Calculated properties

compound, case, functional, remark, transition level above valence band of amorphous InGa3Zn2O8 (0/-1) [eV]
nitrogen on the oxygen site near the interface of a-HfO2 on a-InGa3Zn2O8, "1.9 Å deep in the a-HfO2 layer measured from interface 1, bonded to 3 Hf and 1 Zn", HISS, one site in one model; a metastable level in HSE06; the same calculation in HSE06 missed its lab check, 2.72